[GGA-PBE] BaSnN3 (barium tin nitride) in Pm-3m, at p = 3 GPa: lattice constant a = 4.257 Å, density = 6.418 g/cm³, mean distance to the nearest neighbour = 2.305 Å, shortest distance from N to its first shell of neighbours = 2.128 Å, longest distance from N to its first shell of neighbours = 2.128 Å, change in volume = -2.636 %
[PET-MAD-S 1.6 (machine-learned potential)] ordered CdS0.8Se0.2 in Imm2, -2.4% [001] uniaxial strain: volume = 26 Å³ per atom
[GGA-PBE] CuInGaO4 (copper indium gallium oxide) in R3m: volume = 12 Å³ per atom
[SevenNet-0 (machine-learned potential)] Pb2Bi in P6/mmm: formation energy = 0.0 eV per atom